tetragonal Pd<sub>2</sub>CoTi<sub>3</sub> [P4/mmm] was studied in hybrid DFT (HSE06), where its net magnetization equals 0.54 μ_B/atom. The (10-10) surface plane of trigonal Fe<sub>3</sub>CrSb<sub>4</sub> [P-3m1] (3.4 Å thick) was studied in DFT (r2SCAN), where its net magnetization equals 1.47 μ_B/atom. Within r²SCAN0, SrFeRuO6 [P312] is found to have a net magnetization of 0.67 μ_B/atom. Within r²SCAN+rVV10, monoclinic Ni<sub>3</sub>Pt<sub>2</sub>Co [Cm] is found to have a net magnetization of 0.84 μ_B/atom. Within DFT (r2SCAN), the (001) surface plane of cubic V<sub>4</sub>MgS<sub>8</sub> [F-43m] (4.9 Å thick) is found to have a net magnetization of 0.46 μ_B/atom. Within DFT-PBEsol, the (11-20) surface plane of trigonal Al<sub>2</sub>Cu<sub>4</sub>Ti<sub>3</sub> [P-3m1] (4.2 Å thick) is found to have a net magnetization of 0.21 μ_B/atom. The (100) surface plane of tetragonal CoBaSi [P4/nmm] (3.9 Å thick) was studied in DFT-PBEsol, where its net magnetization equals 0.00 μ_B/atom. orthorhombic Cr<sub>2</sub>O<sub>3</sub> [Immm] was studied in DFT (r2SCAN) (remark: not the ground state), where its net magnetization equals 1.20 μ_B/atom.